Simulation summary

With DFT-r2SCAN, we obtain for (N2)_i in a-InGaZnO4 (270 K/ps quench) (EF = E_CBM, with respect to N2(g)) (remark: a learned potential made the glass; not checked against measurements; without dispersion) a formation energy SD over void-adjacent sites (net charge 0) of 0.31 eV. Calculations on Se on Al's site at the coherent twin boundary on (111) in Al (Fm-3m) with PBEsol on rescaled r2SCAN geometries (VASP) (remark: not checked against measurements; the reference site may not be converged; a lower structure may be missing) yield a segregation energy at the site closest to the fault plane (negative = bound) of -0.075 eV. With r2SCAN + T-matrix and Boltzmann transport, we obtain for Ca_Al in sapphire (Al2O3) (1×10²⁰ cm⁻³ of defects in the -1 charge state, neglecting phonon-carrier scattering) (remark: this method missed its lab check on dopants that give free carriers; the defect's scattering is probably a little low) a mean phonon-defect scattering rate at 2 THz (force-constant perturbation only) of 0.49 ns⁻¹, a mean phonon-defect scattering rate at 3 THz (force-constant perturbation only) of 2.8 ns⁻¹, a mean phonon-defect scattering rate at 4 THz (force-constant perturbation only) of 12 ns⁻¹, a mean phonon-defect scattering rate at 6 THz (force-constant perturbation only) of 130 ns⁻¹, a mean phonon-defect scattering rate at 8 THz (force-constant perturbation only) of 120 ns⁻¹ and a mean phonon-defect scattering rate at 12 THz (force-constant perturbation only) of 150 ns⁻¹. With r2SCAN-D4/SMD//B3LYP-D4 with no outer waters, we obtain for the aqueous conversion of [Mg(NH2OH)(OH)(H2O)4]⁺ (octahedral, singlet, ligand bound by 1 amine N, protonated at O on N) to [Mg(NH2OH)(OH)(H2O)3]⁺ (trigonal bipyramidal, singlet, ligand bound by 1 amine N, protonated at O on N) (balanced by liquid water; ligand, in any protonation state: hydroxylamine) (remark: not checked against measurements) a change in standard Gibbs free energy at 25 °C of 21.7 kJ mol⁻¹.